MgAl2O4 spinel in Fd-3m | LDA (remark: doubtful: it includes the strain energy of another functional's geometry) | formation energy from the elements: -3.33 eV atom⁻¹; vs measured: formation enthalpy -2299.9 kJ/mol (spinel)
Ag2BrCl in Fd-3m | PET-MAD-S 1.6 (machine-learned potential) | formation energy from the elements: -0.59 eV atom⁻¹
Ge2PbSi in Pmm2 | PBEsol | formation energy from the elements: 0.24 eV atom⁻¹
Mo3S8Sn in P-6m2 | SevenNet-0 (machine-learned potential) (remark: doubtful: it includes the strain energy of another functional's geometry) | formation energy from the elements: -0.63 eV atom⁻¹